Computed values

| Crystal | Symmetry | Case | Method | Remark | Result |
|---|---|---|---|---|---|
| CaNa$_{2}$I$_{4}$ | C2/m | - | r2SCAN | - | theoretical electronic band gap 3.9 eV |
| Mg$_{2}$VO$_{3}$ | Immm | - | TASK | doubtful | electron band mass 1.63 m_e |
| C$_{10}$H$_{4}$Br$_{2}$N$_{4}$S$_{4}$ | P2$_{1}$/c | at 4 GPa | rVV10 | - | lowest zone-center optical phonon frequency (negative if imaginary) 37.82 1/cm |
| C$_{3}$H$_{6}$N$_{8}$ | P$\bar{1}$ | +2% biaxial strain in the (001) plane | r²SCAN+D3(BJ) | doubtful | electron band mass 4.54 m_e |
| monoclinic FeNbO$_{4}$ | P2/c | -1% biaxial strain in the (001) plane | r2SCAN | - | hole eff. mass (directional harmonic avg.) 1.523 m_e; maximum site-projected spin moment 4.125 Bohr magnetons; energy relative to the unstrained structure 2.452 meV per atom; mean biaxial stress (tension positive) -3.358 GPa |
| Bi2Si3O9 | P63/m | at 6 GPa | DD-RSH-CAM | - | theoretical minimum vertical band gap 6.328 eV |
| Ti$_{4}$Co$_{8}$Sn$_{3}$Si | R$\bar{3}$m | on the lattice of Mn4Co8Sn3Si | r2SCAN | - | net spin moment 0.5 μB per atom |
| W2MoCrN4 | P-62m | - | PET-OMat-S (machine-learned potential) | - | G$_{VRH}$ 192.2 GPa; Hill Young's modulus E$_{H}$ 488.0 GPa; maximum zone-centre phonon frequency ω$_{max}$ of the modelled cell 623.5 1/cm; total energy with respect to the P$\bar{6}$m2-ordered phase -9.848 meV per atom; VRH Poisson's ratio 0.269; isotropic aggregate V$_{P}$ 7.057 km s⁻¹ |
| SrO2 | Pnma | -0.8% biaxial strain in the (001) plane | TPSSh | - | theoretical electronic band gap 4.0 eV |
| Ni2AgCu2Al5 | C2/m | +2.4% biaxial strain in the (010) plane, other dimensions held | r2SCAN | - | nearest-neighbor distance averaged over all atoms 2.491 angstrom; distance from nickel to the closest atom in its first coordination shell 2.428 angstrom; longest center-to-vertex distance in the Ni coordination polyhedron 2.853 angstrom |
| SnSe$_{2}$ | R$\bar{3}$m | - | rev-vdW-DF2 | - | B$_{0}$ 28 GPa |
| SnIn6Te10 | R-3m | - | rVV10 | - | volume per atom 33 Å^3/atom |